HSE06 run on PbSnO3 (lead metastannate) (Pnma), under 6 GPa (remark: doubtful: it includes the strain energy of another functional's geometry) finished: H − H(Fd-3m) = -162.2 meV per atom